First-principles data

When Li at the Mg position (Li(Mg)) in MnLa2MgO6 [R-3] (1 in every 4 substituted) is calculated with r2SCAN+rVV10, the substitution energy is 3.47 eV.
When Cd at the Ag position (Cd(Ag)) in Al3Cu4Ag [Pmma] (1 in every 4 substituted) is calculated with r2SCAN meta-GGA, the substitution energy is 0.32 eV.
We ran DFT (PBEsol) on Al at the Sn position (Al(Sn)) in SnCuPdSc [F-43m] (1 in every 8 substituted) and found that its substitution energy is -0.13 eV.
We ran DFT (PBEsol) on N at the O position (N(O)) (next to 4 Gd) in Ti2Gd2O7 pyrochlore (1 in every 28 substituted) and found that its substitution energy is 5.60 eV.
When Hf at the Ag position (Hf(Ag)) in CuAl2-type In2Ag (1 in every 8 substituted) is calculated with HSE06 hybrid DFT (remark: doubtful: it includes the strain energy of another functional's geometry), the substitution energy is 0.50 eV.
We ran DFT-LDA on Cd at the In position (Cd(In)) (site 2 of 3) in In3B3P5As [P3m1] (1 in every 9 substituted) (remark: doubtful: it includes the strain energy of another functional's geometry) and found that its substitution energy is -0.06 eV.
We ran rVV10 on Ni at the Cu position (Ni(Cu)) in orthorhombic CuGeO3 (1 in every 6 substituted) (remark: not the ground state) and found that its substitution energy is -0.07 eV.
When Li at the Zn position (Li(Zn)) (site 3 of 3) in Zn3AuSc4 [P4/mmm] (1 in every 12 substituted) is calculated with PET-MAD-S 1.6 (machine-learned potential), the substitution energy is 0.91 eV.
We ran HSE06 hybrid DFT on Ga at the Ge position (Ga(Ge)) (site 2 of 4) in V5Ta5Ge6 [Amm2] (1 in every 12 substituted) (remark: doubtful: it includes the strain energy of another functional's geometry) and found that its substitution energy is 0.24 eV.
When Au at the Ru position (Au(Ru)) in Al4Ni3Ru [Cmmm] (1 in every 4 substituted) is calculated with r2SCAN meta-GGA, the substitution energy is 1.34 eV.
When Sb at the Te position (Sb(Te)) (site 1 of 2) in Hf2Se3Te [P3m1] (1 in every 8 substituted) is calculated with r2SCAN+D3(BJ), the substitution energy is 1.53 eV.
We ran r2SCAN+D3(BJ) on Cd at the Bi position (Cd(Bi)) in tetradymite-type Bi2Se2Te (1 in every 14 substituted) and found that its substitution energy is 0.30 eV.
When Te at the S position (Te(S)) in kesterite SnZnCu2S4 (1 in every 16 substituted) is calculated with r2SCAN+SOC (remark: doubtful: it includes the strain energy of another functional's geometry), the substitution energy is 1.06 eV.
We ran r2SCAN+D3(BJ)-ATM on Hg at the Cd position (Hg(Cd)) in Zn2CdTe3 [Cc] (1 in every 6 substituted) (remark: doubtful: it includes the strain energy of another functional's geometry) and found that its substitution energy is 0.71 eV.
When Cd at the Ag position (Cd(Ag)) in AgPd2Ca2 [C2/m] (1 in every 6 substituted) is calculated with N12 (remark: doubtful: it includes the strain energy of another functional's geometry), the substitution energy is -0.35 eV.
When Sn at the Sb position (Sn(Sb)) in In4N2PSb [Amm2] (1 in every 4 substituted) is calculated with r2SCAN+SOC (remark: doubtful: it includes the strain energy of another functional's geometry), the substitution energy is 0.03 eV.
When Be at the Ga position (Be(Ga)) in alpha-GaN (1 in every 18 substituted) is calculated with r2SCAN+rVV10, the substitution energy is 1.22 eV.
We ran SOGGA on As at the Au position (As(Au)) in In2Au [Fm-3m] (1 in every 8 substituted) (remark: doubtful: it includes the strain energy of another functional's geometry) and found that its substitution energy is 1.00 eV.
We ran PET-OMat-S (machine-learned potential) on S at the N position (S(N)) (next to 3 Sc and 3 Ti) in Ti2Sc2N3 [P-1] (1 in every 15 substituted) and found that its substitution energy is 1.87 eV.
When Cd at the Mg position (Cd(Mg)) in Y3Mg2Ca [P4/mmm] (1 in every 8 substituted) is calculated with HSE06 hybrid DFT (remark: doubtful: it includes the strain energy of another functional's geometry), the substitution energy is -0.50 eV.
When Mn substituting for P (site 2 of 2) in CdP2 [Pna21] (1 in 16) is calculated with r2SCAN meta-GGA, the substitution energy is 2.07 eV.
We ran HSE06 hybrid DFT on Sb substituting for As (site 1 of 2) in B5N3As2 [Cm] (1 in 6) (remark: doubtful: it includes the strain energy of another functional's geometry) and found that its substitution energy is 3.28 eV.
We ran r2SCAN meta-GGA on Sn substituting for Pt in L12 Fe3Pt [Pm-3m] (1 in 8) (remark: doubtful: it includes the strain energy of another functional's geometry) and found that its substitution energy is 1.48 eV.
We ran PET-OMat-S (machine-learned potential) on Li at the Zn position (Li(Zn)) in Ga3ZnRh4La2 [P-4m2] (1 in every 4 substituted) and found that its substitution energy is 0.35 eV.